DFT results

* GaN(0001) with three NH2 and one NH3 per four outermost Ga atoms, one on each, O atom (in C5HF6O2, which has no bond to the surface; bonded to C; accepting an H bond from N; one of 2 alike) of reacted hexafluoroacetylacetone (enol) (split into C5HF6O2 (with no bond to the surface) and H (on N)), surface concentration Γ = 0.95 nm⁻²: r2SCAN+rVV10 (remark: the slab has an unscreened polarization field; other products may be lower) bond length d(O-C) 1.23 angstrom, accepted H-bond length (H···acceptor, N donor) 2.09 angstrom, vertical offset Δz from the highest non-H atom of the pre-adsorption surface 2.3 angstrom
* magnesium oxide, magnesium-site sodium complexed with magnesium-site sodium, global-minimum configuration found for each charge state: HSEsol (remark: the pair may not be bound; not checked against measurements) charge-state -2 relaxation volume, Fermi level pinned to the valence band edge 12.1 Å3, relaxation volume at charge -2, Fermi level at the bottom of the conduction band -8.2 Å3, (dE_f/dε_∥)_min over orientations, (001) biaxial strain, tension positive, q = -2, E_F = E_VBM -187 meV/%, maximum dE_f/dε over defect orientations for biaxial tensile strain in the (001) plane, q = -2, E_F at the VBM -180 meV/%, strain sensitivity of the defect formation energy under [110] uniaxial tensile stress, signed minimum over orientations (q = -2, Fermi level at VBM) -97 meV/%, maximum strain derivative of the defect formation energy over orientations, uniaxial tension along [110], charge state -2, Fermi level at the VBM -77 meV/%